Simulation summary

r2SCAN+SOC predicts that MoCoNi2 (I-4m2) has a magnetocrystalline anisotropy constant of -0.69 MJ/m³ and a magnetocrystalline anisotropy energy of -0.20 meV per magnetic atom.
r2SCAN+U+rVV10 shifted to the HSE06 gap gives ZnMn3O10 (P1) a direct absorption edge (α = 1 μm⁻¹) of 3.48 eV, a theoretical E_onset − Eg of 0.08 eV and an ideal PCE at 0.5 μm absorber thickness (direct transitions only) of 1.2 %.
DFT (r2SCAN) gives SrCa4Zn (P4/mmm) a ρλ product along the least favorable axis of 101 ×10⁻¹⁶ Ω m².
DFT (r2SCAN) predicts that the 197Au nuclear gamma resonance (NGR) spectrum of Ba2Mg3AuSn4 (P-4m2) has a quadrupole splitting (QS) at the Au site of -0.06 mm/s.
hybrid DFT (HSE06) predicts that lithium iron(II) chloride (Li2FeCl4) (Cmmm) has a theoretical band gap of 3.86 eV.
DD-RSH-CAM predicts that the H_i defect in LaCuSe2 (P21/c) has a transition level (-/+) above Ev of 1.03 eV and a transition level (-/+) below Ec of 0.88 eV.
HSE06+SOC predicts that p-type conduction in TaPtS5 (Cmcm) has a maximum S²σ/τ at room temperature of 0.93 ×10¹⁰ W/(m K² s) and a maximum S²σ/τ at 600 K of 1.4 ×10¹⁰ W/(m K² s).
r2SCAN+SOC gives Ba2GeP2 (P21/c) (remark: The undoped crystal's own electrons and holes change the coefficient by 10 μV/K or more up to 10¹⁸ per cm³ at 600 K and up to 10¹⁹ at 900 K, and the second set's often at heavier doping and lower temperature too. Those values, of which some even have their sign reversed, hang on the gap, and on giving electrons and holes the same relaxation time. r2SCAN usually makes a gap too narrow. HSE06 gives these bands a gap of 0.94 eV) an intrinsic conductivity per unit relaxation time (σ/τ) at room temperature of 4.4e-06 ×10¹⁸ per Ω m s.
DFT (r2SCAN) predicts that IrCuZn (P3m1) has a principal EFG component Vzz at the Ir site of 8.57 ×10²¹ V/m², a ηQ(Ir) of 0.00, an unsigned quadrupole coupling constant (QCC) of Ir of 169 MHz and a highest ν_NQR(Ir) of 84.6 MHz.
DFT (r2SCAN) predicts that the 197Au Mössbauer spectrum of KAu(IO3)4 (C2) has a quadrupole splitting (QS) at the Au site of 1.48 mm/s, a principal EFG component Vzz at the Au site of 13.8 ×10²¹ V/m² and a ηQ(Au) of 0.19.
DFT (r2SCAN) predicts that YMnW2O8 (P-1) has an AFM ordering temperature (TN) of 71 K and a minimum spin-wave velocity of 0.86 km s⁻¹.
DFT (r2SCAN) predicts that NiAs2O (C2/m) has a local magnetic moment on Ni of 0.80 μB and a local magnetic moment on O of 0.05 μB.